| crystal | symmetry | system | functional | DOS within ~0.4 eV of EF [states/eV per atom] |
|---|---|---|---|---|
| VZr4CN4 | Cm | hafnium atom occupying a zirconium lattice site (site 4 of 4), substituted fraction x = 1/12 | HSE06 | 0.300 |